{"compound": "a-SiO2 with an OH site density of 4.1 sites/nm²", "system": "reaction O-H* + Ru(PhEt)(Et-chd) → O-Ru(PhEt)(Et-chd·H)* (Ru(PhEt)(Et-chd) = (1-ethyl-1,4-cyclohexadiene)(ethylbenzene)ruthenium) at a full inhibitor layer of (dimethylamino)trimethylsilane (bound by SiMe3(NMe2) + H* → SiC3H9* + C2H7N; 2.8 per nm²), less one molecule per cell,, slab cell with a surface area of 1.45 nm²", "method": "HSE06-D3(BJ)//r2SCAN+rVV10", "remark": "not checked against measurements; one patch of a glass that a learned potential made; the slab has a lower form", "reaction energy (from the separated reactants to the adsorbed products) [eV]": -0.01}
{"compound": "ordered Sc0.125Al0.875N", "space_group": "Cm", "system": "Zn-for-Al substitution, atomically ordered alloy, substitution at the 2a Wyckoff site, 4 neighbouring N atoms, average site–N distance 1.91 Å", "method": "hybrid DFT (HSE06)", "remark": "a further charge may be stable; not checked against measurements", "highest stable charge [e]": 0.00, "lowest stable charge [e]": -1}
{"compound": "wurtzite-structure GaN with 8.33% of its cation sites occupied by Lu", "system": "zero pressure, one Ga44Lu4N48 SQS", "method": "hybrid DFT (HSE06)", "remark": "not checked against measurements", "electromechanical coupling kt² [%]": 3.1}
{"compound": "the reaction cyclo[C(C(CH)(CH2))CH(O)CHC(C)CHCH]* → cyclo[C(C(C)(CH2))CH(O)CHC(C)CHCH]* + H* on Ru(0001)", "method": "RPBE//rev-vdW-DF2", "activation barrier from the adsorbed reactant [eV]": 0.53}